m-hafnia, tungsten atom occupying a hafnium lattice site adjacent to a tin atom occupying a hafnium lattice site
functional: r2SCAN meta-GGA
lowest energy found relative to the nearest pair (charge +2, 4.54 Å apart): 0.20 eV

Ca10O25P6 (P-6, hexagonal)
functional: r2SCAN meta-GGA
volume: 12.9 Å³/atom

Cu-MOF-74 (C8H2Cu2O6), (11-20) surface plane, Cu-terminated, with O beneath
functional: r2SCAN+rVV10
mean surface energy: 0.30 J/m²
filled surface states above valence top: 0.23 eV
empty surface states below conduction bottom: 0.40 eV
mean tensile surface stress averaged over directions: -0.1 N/m

potassium strontium phosphate(101) (Pnma, orthorhombic), terminated by 2 O, with K beneath, from the bulk band edges
functional: r2SCAN meta-GGA
electron affinity: -0.32 eV

magnesium orthosilicate (Cmc21, orthorhombic), nitrogen atom occupying an oxygen lattice site, site 4a at 0 0.01 0.25
functional: r2SCAN with HSE06 band edges
remark: further charges may be stable
transition level above valence band (0/-1): 2.54 eV
transition level below conduction band (0/-1): 4.21 eV

orthorhombic calcium hafnate(010) (Pnma, orthorhombic), O-terminated, with Hf beneath, from the bulk band edges
functional: HSE06 hybrid DFT
ionization energy: 7.03 eV

CoAgF3(10-14) (R-3c, rhombohedral), F-terminated, with AgCoF beneath
functional: r2SCAN+U
surface energy: 0.61 J/m2

diamond cubic Si (Fd-3m), Bi on Si's site next to P on Si's site
functional: HSE06 hybrid DFT
net spin moment (charge +2): 0 μB
net spin moment (charge +1): 1 μB
net spin moment (charge 0): 0 μB

FeCl2·2H2O(010) (C2/m, monoclinic), terminated by 2 H, with O and FeCl2 beneath
functional: r2SCAN+U+rVV10
surface energy: 0.37 J/m2

α-tin monoselenide, selenium self-interstitial
functional: r2SCAN+rVV10 with HSE06 band edges
remark: further charges may be stable
zero phonon line (hole capture at charge -2): 0.67 eV
relaxation energy (hole capture at charge -2): 0.30 eV
mean phonon energy (hole capture at charge -2): 14 meV
lower bound on the Huang Rhys factor (hole capture at charge -2): 21.8
classical barrier to nonradiative capture (hole capture at charge -2): 0.12 eV
emission peak if radiative (hole capture at charge -2): 0.37 eV

ordered ZnSe0.25S0.75 (R3m, rhombohedral), zinc vacancy, site 3a at 0 0 0
functional: HSE06 hybrid DFT
transition level above valence band (+2/0): 0.23 eV
transition level below conduction band (+2/0): 2.49 eV
transition level above valence band (0/-1): 0.46 eV
transition level below conduction band (0/-1): 2.26 eV
transition level above valence band (-1/-2): 1.19 eV
transition level below conduction band (-1/-2): 1.53 eV

VMnBiO5 (P-1, triclinic), neutral manganese vacancy, Mn-rich
functional: r2SCAN+U
defect formation energy: 4.51 eV

A15 trivanadium silicide(111) (Pm-3n, cubic), Si-terminated, with 3 V beneath and, on the other side, terminated by 3 V, with Si beneath
functional: r2SCAN meta-GGA
mean surface energy: 2.71 J/m²
mean tensile surface stress averaged over directions: 1.9 N/m

Rb2Te3 (Pnma, orthorhombic), tellurium vacancy, site 4c at 0.24 0.25 0.78
functional: r2SCAN+rVV10 with HSE06 band edges
remark: further charges may be stable
emission width at 300 K (hole capture at charge -2): 0.29 eV

PdRhMg2 (Fm-3m, cubic), pair of Pd_Rh and Rh_Pd antisite defects, charge: 0
functional: r2SCAN meta-GGA
energy to exchange two nearby atoms: 0.02 eV

antiperovskite manganese copper nitride (Pm-3m, cubic), dilute Al impurity
functional: r2SCAN meta-GGA
remark: it replaces Cu
heat of solution at saturation: 1.64 eV
change of volume: 1.8 Å³ per solute atom
solute moment: -0.3 μB

HgBaSe2 (Pmc21, orthorhombic), antisite barium on the mercury sublattice, site 2b at 0.5 0.14 0.51, in the growth that favours it most
functional: r2SCAN+rVV10 with HSE06 band edges
formation energy with Fermi level in mid gap: 1.29 eV

PdGeSeS2 (C2/m), N on S's site, site 4i at 0.13 0 0.96
functional: r2SCAN+rVV10 with HSE06 band edges
zero phonon line (electron capture at charge 0): 1.25 eV
relaxation energy (electron capture at charge 0): 0.18 eV
mean phonon energy (electron capture at charge 0): 34 meV
lower bound on the Huang Rhys factor (electron capture at charge 0): 5.3
classical barrier to nonradiative capture (electron capture at charge 0): 1.61 eV
emission peak if radiative (electron capture at charge 0): 1.07 eV

lutetium(III) chloride (R-3, rhombohedral)
functional: r2SCAN+rVV10
calculated least direct gap: 5.60 eV

BiBaBS4 (C2/m, monoclinic), holmium atom occupying a bismuth lattice site
functional: r2SCAN with HSE06 band edges
remark: further charges may be stable; 4f levels left out
transition level above valence band (+2/0): 0.94 eV
transition level below conduction band (+2/0): 1.85 eV

aluminium titanate(010) (Cmc21, orthorhombic), O-terminated, with O and Ti beneath, from the bulk band edges
functional: HSE06 hybrid DFT
ionization energy: 9.41 eV

C15b Ni4MgY(100), terminated by half a layer of Y, with 2 Ni beneath
functional: r2SCAN meta-GGA
surface energy: 1.88 J/m2

HgAg2SiS4 (Pmn21, orthorhombic), sulfur vacancy, site 2a at 0 0.39 0.87
functional: r2SCAN with HSE06 band edges
remark: further charges may be stable
transition level above valence band (+2/0): 0.53 eV
transition level below conduction band (+2/0): 1.13 eV

InSb0.622P0.378 (F-43m, cubic), random solid solution
functional: r2SCAN+rVV10
volume: 30.9 Å³/atom